Calculated properties

DFT (PBEsol) gives ordered Mg0.25Cd0.5Hg0.25Se [Cm, No. 8] a harmonic mean of the directional hole effective masses of 0.170 m_e, a VRH shear modulus G of 14.93 GPa and a Young's modulus (Voigt–Reuss–Hill average) of 40.78 GPa.